CsCr2OsO6 (P6322, hexagonal) by PBEsol with spin-orbit coupling, self-consistent → self-consistent PBEsol magnetocrystalline anisotropy constant K 7.85 MJ/m³, magnetic anisotropy energy (MAE) per magnetic atom from self-consistent PBEsol calculations 2.694 meV